Calculated properties

crystal & space group & method & result \\
\hline
Ca$_{2}$Ni$_{3}$Ga$_{5}$ & Ibam & r2SCAN & J$_{s}$ 0.007 T; electron spin polarisation at ε$_{F}$ 3 % \\
Hf2NbFe & P4/mmm & r2SCAN & J$_{s}$ 0.084 T; electron spin polarisation at ε$_{F}$ 13 % \\
FeRh$_{4}$ZnAl$_{2}$ & P4/mmm & r2SCAN & J$_{s}$ 0.50 T; electron spin polarisation at ε$_{F}$ -10 % \\
Tl$_{4}$MnPu$_{3}$O$_{12}$ & Im$\bar{3}$m & r2SCAN & J$_{s}$ 0.42 T \\
TaV$_{6}$Ru$_{5}$ & Immm & r2SCAN & J$_{s}$ 0.15 T; electron spin polarisation at ε$_{F}$ 60 % \\
Fr$_{3}$Co$_{2}$Br$_{8}$ & R$\bar{3}$m & r2SCAN+U+rVV10 & J$_{s}$ 0.12 T; electron spin polarisation at ε$_{F}$ 78 % \\
Rb$_{3}$CaNp$_{2}$O$_{9}$ & P3m1 & r2SCAN+U & J$_{s}$ 0.048 T \\
CeB$_{12}$H$_{12}$ & P31c & r2SCAN & J$_{s}$ 0.096 T \\
MnFe$_{2}$Rh$_{3}$ & P4/mmm & r2SCAN & J$_{s}$ 1.96 T; electron spin polarisation at ε$_{F}$ -19 % \\
Fr$_{2}$KGdF$_{6}$ & P$\bar{1}$ & r2SCAN & J$_{s}$ 0.37 T \\
Y$_{2}$NiCoO$_{6}$ & P2$_{1}$/c & r2SCAN+U & J$_{s}$ 0.33 T \\
NpCl$_{4}$ & C2/m & r2SCAN+rVV10 & J$_{s}$ 0.26 T \\
Rb$_{3}$AmF$_{8}$ & I4/mmm & r2SCAN & J$_{s}$ 0.20 T \\
CoNiRh & I4mm & r2SCAN & J$_{s}$ 1.19 T; electron spin polarisation at ε$_{F}$ -51 % \\
NbFe$_{4}$Sn & F$\bar{4}$3m & r2SCAN & J$_{s}$ 1.23 T; electron spin polarisation at ε$_{F}$ -14 % \\
HfFe4In & F-43m & r2SCAN & J$_{s}$ 1.17 T; electron spin polarisation at ε$_{F}$ -61 % \\
ThPa3O8 & R-3m & r2SCAN & J$_{s}$ 0.21 T; electron spin polarisation at ε$_{F}$ 97 % \\
Mg$_{2}$Co & Fddd & r2SCAN & J$_{s}$ 0.25 T; electron spin polarisation at ε$_{F}$ 24 % \\
Rb$_{2}$AgAmBr$_{6}$ & C2/m & r2SCAN+rVV10 & J$_{s}$ 0.20 T \\
Rb$_{10}$Au$_{4}$Se & R$\bar{3}$m & r2SCAN & J$_{s}$ 0.042 T; electron spin polarisation at ε$_{F}$ -47 % \\
TaMn2Pt9 & P4/mmm & r2SCAN & J$_{s}$ 0.63 T; electron spin polarisation at ε$_{F}$ 21 % \\
Ba$_{4}$RhIr$_{2}$O$_{10}$ & Cmc2$_{1}$ & r2SCAN & J$_{s}$ 0.046 T \\
Fe$_{14}$ZnGa & Cmmm & r2SCAN & J$_{s}$ 2.22 T; electron spin polarisation at ε$_{F}$ -37 % \\
FeNi$_{6}$Ga & P4/mmm & r2SCAN & J$_{s}$ 0.85 T; electron spin polarisation at ε$_{F}$ -46 % \\
Li$_{4}$PbRhO$_{6}$ & C2 & r2SCAN & J$_{s}$ 0.096 T \\
YMn2Al9 & No. 191 & r2SCAN & J$_{s}$ 0.020 T; electron spin polarisation at ε$_{F}$ -7 % \\
ZrMnRuRh & F-43m & r2SCAN & J$_{s}$ 0.82 T; electron spin polarisation at ε$_{F}$ 70 % \\
CoNi14Rh & Amm2 & r2SCAN & J$_{s}$ 0.88 T; electron spin polarisation at ε$_{F}$ -75 % \\
Nb$_{5}$CrMn$_{4}$ & P4/mmm & r2SCAN & J$_{s}$ 0.062 T; electron spin polarisation at ε$_{F}$ -27 % \\
FrNpF$_{6}$ & R$\bar{3}$ & r2SCAN & J$_{s}$ 0.15 T \\
Eu$_{3}$Cu$_{2}$Zn$_{2}$P$_{4}$ & P$\bar{3}$m1 & r2SCAN & J$_{s}$ 1.14 T; electron spin polarisation at ε$_{F}$ 100 % \\
Cs$_{3}$WF$_{6}$ & P4/mnc & r2SCAN+U & J$_{s}$ 0.16 T \\